Calculated properties

Within r2SCAN+rVV10, thorium nitride chloride (space group R-3m) is found to have an average volume per atom of 22.0 Å^3/atom. Ti5Nb3N10 (space group Amm2) was studied in DFT-r2SCAN, where its theoretical bandgap equals 0.00 eV. Within DFT-r2SCAN, NiPd3Si4 (space group P2_1/m) is found to have a calculated density of 7.24 g cm⁻³, an energy relative to the most stable decomposition products of 29 meV per atom, a cohesive energy E_c of 4.94 eV per atom and a density of states at the Fermi level of 0.26 per eV per atom. Experimentally, SnI2 (C2/m) has a formation enthalpy of -143.5 kJ/mol (298 K). tin(II) iodide (space group P-3m1) was studied in HSE06+D3, where its E_f equals -0.52 eV per atom.